First-principles data

According to MACE-MPA-0 (machine-learned potential), PtAg7 (Fm-3m) has a GH of 32.49 GPa, a VRH-averaged elastic modulus E of 87.84 GPa, a c11 of 123.1 GPa, a c12 of 86.80 GPa, a c44 of 47.92 GPa and a Poisson's ratio (Voigt–Reuss–Hill average) of 0.352.